Calculated properties

formula	space group	system	functional	result
HfPd2Ge2	I4/mmm	-	mBEEF	V/N 16.4 A^3/atom
MoCs2O2S2	C2/c	-2.4% biaxial strain in the (001) plane	mTASK	theoretical min. direct gap 3.238 eV